Simulation summary

We ran r2SCAN, from the Fermi surface on YZrCo2Ge4 (Immm) and found that its average plasma frequency is 2.96 eV.
When Rb₃Au₃P₂ (R-3m, rhombohedral) (temperature: 600, doping: 19) is calculated with scattering in proportion to the density of states in PBEsol, the thermopower at n = 10¹⁹ cm⁻³ and T = 600 K with a scattering rate proportional to the density of states is -352 μV K⁻¹ and the thermopower at 600 K for 10¹⁹ cm⁻³ hole doping with a scattering rate proportional to the density of states is 426 μV K⁻¹.
When IrTe₆Cl₃ (R-3c, rhombohedral) is calculated with r2SCAN+D4, the mean atomic volume is 29.5 Å³ per atom.
We ran r2SCAN on TiCuSb (P6₃/mmc, hexagonal) and found that its site magnetic moment (max.) is 0.82 μ_B, its Js is 0.23 T, its magnitude of the spin polarization at the Fermi level is 42 % and its energy of the lowest non-ferromagnetic order relative to the ferromagnetic state is 33 meV per magnetic atom.
We ran r2SCAN+U on Pb2NiMnO6 (R3) and found that its site magnetic moment (max.) is 2.68 μ_B, its Js is 0.49 T and its energy of the lowest non-ferromagnetic order relative to the ferromagnetic state is 3 meV per magnetic atom.
We ran LDA on Cs2MgMnBr6 (Fm-3m) and found that its TD-DFT optical penetration depth δp at λ = 30.4 nm is 93.9 nm, its TD-DFT optical penetration depth δp at λ = 58.4 nm is 14.6 nm, its reflectivity at 30.4 nm (TDDFT) is 0.39 %, its reflectivity at 58.4 nm (TDDFT) is 8.0 % and its ratio of the absorption depth at 30.4 nm to that at 58.4 nm is 6.4.
We ran r2SCAN+D4 on Li₃(OH)₂I (Cmcm, orthorhombic) and found that its net spin moment is 0.00 μB/atom.
When Rb2I3Br (Cmcm) is calculated with r2SCAN+rVV10, the mass per unit volume is 3.81 g/cm³ and the cohesive energy Ec is 2.44 eV/atom.
When cubic perovskite CsPbF₃ is calculated with HSE06, the computed band gap Eg is 3.71 eV.
When rutile HfO2 (P42/mnm) is calculated with HSE06, the computed band gap Eg is 5.63 eV. As measured, HfO2 (phase not stated) has a band gap of 5.6 eV.
When α-SnO is calculated with r2SCAN with independent particles and HSE06's gap, at 589 nm, the refractive-index anisotropy Δn at 589 nm (when below the direct energy gap) is 0.284 and the index of refraction at λ = 589 nm (if hν is below the direct bandgap) is 2.85.
We ran PBEsol on ordered Sr₀.₅Ca₀.₅Hg (Fm-3m, cubic) and found that its mass per unit volume is 7.85 g/cm³ and its N(EF) is 0.63 per eV per atom.
We ran r2SCAN on Sc₃BSb (Pm-3m, cubic) and found that its electrical resistivity at 300 K is 37.0 μΩ cm.
We ran HSE06 on ordered Cs₀.₅Rb₀.₅Cl (P4/mmm, tetragonal) and found that its computed Eg^dir is 6.63 eV.
We ran r2SCAN+rVV10 on CaIn2Te4 (Cccm) and found that its net spin moment is 0.00 μB/atom.
We ran r2SCAN on BaPbSn (P3m1, trigonal) and found that its Debye average elastic wave velocity (vm) is 1.76 km s⁻¹, its max. P-wave velocity VP over all directions is 3.55 km s⁻¹, its lowest elastic wave velocity along any direction is 1.22 km s⁻¹, its characteristic acoustic impedance of the polycrystalline material is 20.2 MRayl and its κ_min (Cahill, 300 K) is 0.31 W/m-K.